Computed values

## HfO₂(001) (monoclinic, clean surface), surface O atom (bonded to 2 Hf, and to B of the adsorbate; level with the adsorbate-free surface's top heavy atom) beside intact adsorbed BF3, surface coverage 0.95 nm⁻²
HSE06 ΔSCF on r2SCAN+rVV10 geometries results
remark: its lab check passed, but had no case like this; the surface is metastable, as it has a lower form; partly dissociated, with a bond stretched by over 18%; at best metastable, as a reacted form is lower; a bond of the surface opens
O 1s core-level binding energy (CLBE, from the surface's pre-adsorption vacuum level, aligned to one measured peak): 537.11 eV
EB(O 1s) − EB(substrate O 1s): 1.07 eV